1. tetragonal Sc3 Ti3 W2 Zn4 (I4/mmm, tetragonal): PBEsol (remark: doubtful: the cell and its end members may not have kept one structure) formation energy referenced to the P4/mmm phases of Ti3WZn2 and Sc3WZn2 23.97 meV atom⁻¹